Computed values

low quartz (SiO2), arsenic substituting for silicon next to aluminum substituting for silicon, charge 0, atom: O with 1 As at 1.64 Å and 1 Al at 1.81 Å, 1.6 Å from the defect by r2SCAN => ground-state Bader charge of O -1.25 e, shift in the QTAIM atomic charge of O from its value in the defect-free crystal 0.37 e
monoclinic HfO2, fluorine interstitial defect next to silicon substituting for hafnium, charge state -1 by r2SCAN => Bader charge of one O atom 3.7 Å from the defect center (lower value of the 2 types at that distance) -1.36 e, Bader charge of one O atom 3.7 Å from the defect center (higher value of the 2 types at that distance) -1.28 e, Bader effective charge of an individual O atom at a distance of 4.4 Å from the defect center -1.28 e